First-principles data

ZrWCoSi₂ (I-4m2, #119) by HSE (remark: doubtful) => bulk modulus K 183 GPa
CdLaYAl (F-43m, #216) by MACE-MPA-0 (machine-learned potential) => bulk modulus K 51 GPa
CdTi2C (R3m) by PET-OMat-S (machine-learned potential) => bulk modulus K 112 GPa
Na2BaSrBi2 (P-4m2) by HISS => bulk modulus K 23 GPa
Hg₄S₃Te (Pmn2₁, #31) by GGA-PBEsol => bulk modulus K 54 GPa
Sc₆CoRu₃Ni₂ (I4mm, #107) by SevenNet-l3i5 (machine-learned potential) => bulk modulus K 122 GPa
Sn₄GeSe₅ (R-3m, #166) by GGA-PBEsol => bulk modulus K 58 GPa
BaMgSe₂ (P6₃/mmc, #194) by GGA-PBEsol => bulk modulus K 49 GPa